Simulation summary

Ta4FeS8 (F-43m, #216)
functional: PBEsol
ΔH_f: -0.95 eV per atom

gaspéite (NiCO3), [11-20], [1-100] shear strain component = +1.5%
functional: PBEsol
mean nearest-neighbor separation: 1.442 Å
shortest Ni–neighbor distance in the first coordination shell: 2.034 Å
longest Ni bond length in the first coordination shell: 2.058 Å

TaWS4, two-dimensional structure, under an in-plane biaxial strain of +3%
functional: PBEsol
lowest ω_opt(Γ) (< 0 if imaginary): 109.1 cm-1

Fe7Co (Im-3m, #229), uniaxial [110] strain of -1%
functional: PBE
theoretical density: 8.179 g/cm³
mean nearest-neighbor separation: 2.448 Å
shortest Fe–neighbor distance in the first coordination shell: 2.448 Å
longest Fe bond length in the first coordination shell: 2.466 Å
average strain perpendicular to the loading direction: 0.289 %